First-principles data

Task: estimate the r2SCAN result for SrAg2As2O7 in C2.
Answer: mass density 5.29 g/cc, E_compound − E_competing phases 38 meV per atom and atomisation energy per atom 4.24 eV atom⁻¹

Q: What does r2SCAN give for cubic TaSi in P2₁3?
A: The mass density is 11.00 g/cc, the E_compound − E_competing phases is 118 meV per atom, the atomisation energy per atom is 6.77 eV atom⁻¹ and the DOS at the Fermi level is 0.30 per eV per atom.

Q: What does r2SCAN+U give for Fe2O2(TeO3) in P21/c?
A: The mass density is 5.24 g/cc and the E_compound − E_competing phases is 1 meV per atom.

Q: What does r2SCAN give for monoclinic Y₃MoN₅ in P2₁/c?
A: The mass density is 5.17 g/cc, the E_compound − E_competing phases is 5 meV per atom and the atomisation energy per atom is 6.14 eV atom⁻¹.